Simulation summary

| Formula | System | Theory | Mo-N bond length to the leaving ligand in the reactant [Å] | Total Wiberg-Mayer bond order to the leaving ligand | Relaxed force constant of the cleaved bond, before cleavage [N/m] | net Bader charge on the leaving group in the reactant [e] | Electronic dissociation energy to unrelaxed fragments [kJ/mol] |
|---|---|---|---|---|---|---|---|
| gas-phase reaction MoO2Cl2(NCMe) → MoO2Cl2 + MeCN | NCMe: acetonitrile | PBE0-D3(BJ) | 2.466 | 0.18 | 34 | 0.05 | 65 |
| gas-phase reaction MoF5(NEtMe) → MoF5 + NEtMe | - | PBE0-D3(BJ) | 1.909 | 1.14 | 386 | -0.08 | 311 |
| gas-phase reaction MoO2Cl2(NH2Me) → MoO2Cl2 + MeNH2 | - | PBE0-D3(BJ) | 2.285 | 0.36 | 108 | 0.18 | 153 |